First-principles data

We ran HSE06 on the (001) surface of RhAu8 in I4/mmm (6.1 Å film) and found that its density of states within about 0.2 eV of the Fermi level is 0.245 states/eV per atom.
When the (100) surface of BaMgPtGe2 in I-4m2 (8.8 Å thick) is calculated with SG4, the density of states within about 0.2 eV of the Fermi level is 0.506 states/eV per atom.
We ran r2SCAN on the (101) surface of Zr3NbCu2 in P4/mmm (9.3 Å film) and found that its density of states within about 0.2 eV of the Fermi level is 1.142 states/eV per atom.
When Ta8Co in I4/mmm is calculated with r²SCAN+rVV10, the density of states within about 0.2 eV of the Fermi level is 0.928 states/eV per atom.
We ran PBEsol on the (11-20) surface of LaAu2ZnGa2 in P-3m1 (6.6 Å thick) and found that its density of states within about 0.2 eV of the Fermi level is 0.723 states/eV per atom.
When a (111) film of CoPt3 (about 11 Å thick, with Zn for the outermost Co) is calculated with HSE06, the density of states within about 0.2 eV of the Fermi level is 0.518 states/eV per atom, the spin polarisation near the Fermi level is 5.51 % and the largest spin moment on one atom is 2.534 μB.
We ran PBEsol on the (010) surface of MgYRh in Pnma (8.1 Å thick) (remark: doubtful) and found that its density of states within about 0.2 eV of the Fermi level is 0.570 states/eV per atom.
We ran HSE06 on a slab model of the (010) surface of TaMoSi (film thickness ca. 12 Å, Miller indices {100} in the underlying tetragonal lattice, Ti substitution at the outermost Ta positions) and found that its density of states within about 0.2 eV of the Fermi level is 0.409 states/eV per atom, its spin polarisation near the Fermi level is 1.62 % and its largest spin moment on one atom is 0.809 μB.
When the (010) surface of W7Ag in Cmmm (4.4 Å thick) is calculated with vdW-DF3-opt1, the density of states within about 0.2 eV of the Fermi level is 0.860 states/eV per atom.
We ran LDA on ordered Hf0.5Ti0.5SSe in P2/m and found that its density of states within about 0.2 eV of the Fermi level is 0.151 states/eV per atom.
We ran LDA on the (10-10) surface of Mo2CoNi2Si4 in P-3m1 (6.5 Å film) and found that its density of states within about 0.2 eV of the Fermi level is 0.715 states/eV per atom.
When a slab model of the (100) surface of Au3SbBi2 (film thickness ca. 14 Å, Miller–Bravais indices {11-20} in the hexagonal parent, Pb substitution at the outermost Bi positions) is calculated with PBEsol, the density of states within about 0.2 eV of the Fermi level is 0.436 states/eV per atom.
When the (100) surface of Rh3Sn4 in C2/m (12.5 Å thick) is calculated with PBEsol, the density of states within about 0.2 eV of the Fermi level is 0.482 states/eV per atom.
When Ni3Sb in Pm-3m is calculated with PBEsol, the density of states within about 0.2 eV of the Fermi level is 0.892 states/eV per atom and the mean Fermi velocity is 2.720 10⁵ m/s.
When Mg2Y3Ag in P4/mmm is calculated with PBEsol, the density of states within about 0.2 eV of the Fermi level is 1.044 states/eV per atom, the shear modulus (Hill average) is 24.55 GPa, the Young's modulus (Hill average) is 63.47 GPa, the elastic constant C11 is 73.02 GPa, the elastic constant C12 is 45.78 GPa and the elastic constant C13 is 41.02 GPa.
We ran PBEsol on the (100) surface of CeNi2P2 in I4/mmm (3.9 Å film) and found that its density of states within about 0.2 eV of the Fermi level is 1.983 states/eV per atom, its spin polarisation near the Fermi level is 74.40 % and its largest spin moment on one atom is 0.843 μB.
When the (111) surface of Nb2Ru6B in Fm-3m (4.5 Å thick) is calculated with r²SCAN+D3(BJ)-ATM, the density of states within about 0.2 eV of the Fermi level is 1.266 states/eV per atom.
We ran SG4 on the (10-10) surface of PdNiSn in P-62m (18.4 Å thick) and found that its density of states within about 0.2 eV of the Fermi level is 0.419 states/eV per atom.
When the (100) surface of Nb4W5 in I4/mmm (9.6 Å thick) is calculated with r2SCAN (remark: doubtful), the density of states within about 0.2 eV of the Fermi level is 0.881 states/eV per atom.
We ran TM on IrNiSi in P4/nmm and found that its density of states within about 0.2 eV of the Fermi level is 0.791 states/eV per atom.
We ran HSE06 on the (010) surface of Fe5Ni in C2/m (14.6 Å thick) (remark: not the ground state) and found that its density of states within about 0.2 eV of the Fermi level is 0.328 states/eV per atom, its spin polarisation near the Fermi level is -34.77 % and its largest spin moment on one atom is 3.271 μB.
When the (100) surface of CeTiGe in P4/nmm (4.0 Å film) is calculated with HSE06, the density of states within about 0.2 eV of the Fermi level is 0.365 states/eV per atom, the spin polarisation near the Fermi level is -15.52 % and the largest spin moment on one atom is 0.977 μB.
When the (100) surface of TiRh5Zn2 in I4/mmm (7.8 Å thick) is calculated with HSE12, the density of states within about 0.2 eV of the Fermi level is 0.415 states/eV per atom.
We ran r²SCAN+SOC on Ag2H2F5 in Immm and found that its density of states within about 0.2 eV of the Fermi level is 0.546 states/eV per atom.